First-principles data

Q: What does r2SCAN give for Sc6CP3 (P21/c)?
A: The formation energy is -1.17 eV atom⁻¹.

Task: estimate the r2SCAN result for gallium zirconium bromide (Ga2ZrBr6) (P21/c, no. 14).
Answer: electronic band gap at the r2SCAN level without SOC 2.28 eV

Task: estimate the r2SCAN+rVV10 result for CsAtCl6 (R-3m, no. 166).
Answer: EFG Vzz (Cs) -2.03 ×10²¹ V/m², EFG asymmetry (Cs) 0.00, absolute value of the nuclear quadrupole coupling constant of cesium 0.168 MHz, highest zero-field quadrupole resonance frequency of the Cs nuclei 0.036 MHz, EFG Vzz (At) 4.38 ×10²¹ V/m² and EFG asymmetry (At) 0.00

Task: estimate the r2SCAN+rVV10 result for CuInZrTe3 (Pnma).
Answer: EFG Vzz (Cu) 2.20 ×10²¹ V/m², EFG asymmetry (Cu) 0.00, absolute value of the nuclear quadrupole coupling constant of copper 11.7 MHz, highest zero-field quadrupole resonance frequency of the Cu nuclei 5.85 MHz, EFG Vzz (In) 4.03 ×10²¹ V/m² and EFG asymmetry (In) 0.39

Task: estimate the r2SCAN+U result for copper vanadium oxide (Cu2V2O7) (C2/c, no. 15).
Answer: energy above the convex hull 64 meV/atom and crystallographic density Dx 4.28 g/cm^3
In the lab, it shows a density of 3.869 g/cm³ (β (ziesite), calculated from X-ray cell).

Task: estimate the r2SCAN result for In(IO3)3 (P63).
Answer: O 2p orbital occupancy per atom 4.9 and centroid of the occupied O 2p PDOS (E_VBM = 0) -1.96 eV

Task: estimate the r2SCAN result for Ag2Zn2F7 (P-1).
Answer: hole mass along an axis tilted 15° from [10−1] 2.1 mₑ, hole mass along an axis tilted 13° from [1−11] 7.0 mₑ and hole mass along an axis tilted 15° from [110] 20 mₑ

Q: What does r2SCAN give for intermetallic Cu2Au6In (C2/m, no. 12)?
A: The Cu 3d orbital occupancy per atom is 9.8, the occupied Cu 3d band center relative to the Fermi level is -2.49 eV, the Au 5d orbital occupancy per atom is 9.7, the occupied Au 5d band center relative to the Fermi level is -4.71 eV, the In 5s orbital occupancy per atom is 1.3 and the occupied In 5s band center relative to the Fermi level is -6.39 eV.

Q: What does r2SCAN give for praseodymium rhenium boride (Pr2Re3B6) (C2/c, no. 15)?
A: The absorption cross section per particle volume (C_abs/V) for a small sphere immersed in water, 400 to 700 nm is 11 μm²/μm³ and the absorption cross section per particle volume (C_abs/V) for a small sphere immersed in water, 700 to 1350 nm is 4.5 μm²/μm³.

Q: What does r2SCAN give for lithium ytterbium oxide (LiYbO2) (I41/amd, no. 141)?
A: The absolute value of the nuclear quadrupole coupling constant of oxygen is 1.30 MHz and the highest zero-field quadrupole resonance frequency of the O nuclei is 0.380 MHz.

Q: What does r2SCAN give for Zr3C2S (P63/mmc, no. 194)?
A: The real part of the relative permittivity at 633 nm is -0.27 and the dielectric loss factor ε″ at 633 nm wavelength is 15.

Task: estimate the r2SCAN result for nickel iridium boride (Ni3Ir2B2) (C2/m, no. 12).
Answer: interband imaginary permittivity ε″ at 0.5 eV 80, interband imaginary permittivity ε″ at 0.75 eV 73, interband imaginary permittivity ε″ at 1 eV 53, interband imaginary permittivity ε″ at 1.25 eV 38, interband imaginary permittivity ε″ at 1.5 eV 28 and interband imaginary permittivity ε″ at 2 eV 18

Q: What does r2SCAN give for Ba3Pt3Zn (Cmcm)?
A: The Ba 5d partial density of states at the Fermi level per eV per Ba atom is 0.64, the Pt 5d partial density of states at the Fermi level per eV per Pt atom is 0.22 and the Zn 3d partial density of states at the Fermi level per eV per Zn atom is 0.008.

Task: estimate the r2SCAN+rVV10 result for CrH16C8O2Br2 (P-1, no. 2).
Answer: O 2p orbital occupancy per atom 4.1, centroid of the occupied O 2p PDOS (E_VBM = 0) -6.39 eV, Br 4p orbital occupancy per atom 5.6 and centroid of the occupied Br 4p PDOS (E_VBM = 0) -3.23 eV

Q: What does r2SCAN give for NbTi3La3Ba2O15 (P3c1, no. 158)?
A: The hole eff. mass (ab plane) is 2.0 mₑ.

Q: What does HSE06 give for SiS (Cmc21, no. 36)?
A: The calculated bandgap is 0.83 eV.

Task: estimate the r2SCAN+rVV10 result for C10H11ClN2OS (P-1, no. 2).
Answer: formation energy -0.16 eV atom⁻¹

Q: What does r2SCAN give for intermetallic Zr2AgIn2 (C2/m, no. 12)?
A: The mean imaginary part of the interband dielectric function from 800 to 2500 nm is 41.

Q: What does r2SCAN give for tantalum niobium carbide (TaNbC) (P3m1, no. 156)?
A: The R at λ = 450 nm is 49 %, the R at λ = 550 nm is 51 %, the R at λ = 633 nm is 51 % and the R at λ = 650 nm is 52 %.

Q: What does r2SCAN give for intermetallic Rh6IrCu (P4/mmm, no. 123)?
A: The mean atomic volume is 13.6 Å³/atom.

Task: estimate the r2SCAN result for Bi10O12(SeO4)3 (C2).
Answer: average Bader volume of Bi 19.4 Å^3, average Bader volume of Se 8.1 Å^3 and average Bader volume of O 14.8 Å^3

Task: estimate the r2SCAN result for intermetallic MnRuSn4 (I4/mcm, no. 140).
Answer: Mn 3d partial density of states at the Fermi level per eV per Mn atom 0.11, Ru 4d partial density of states at the Fermi level per eV per Ru atom 0.19, Sn 5s partial density of states at the Fermi level per eV per Sn atom 0.031 and Sn 5p partial density of states at the Fermi level per eV per Sn atom 0.049

Q: What does r2SCAN give for HoCu2Ge2 (I4/mmm)?
A: The minimum Cu–Ge interatomic distance is 2.41 Å and the minimum Ho–Ge interatomic distance is 3.08 Å.

Q: What does r2SCAN+U give for francium cobalt iron fluoride (FrCoFeF6) (Imma, no. 74)?
A: The mean atomic volume is 16.1 Å³/atom.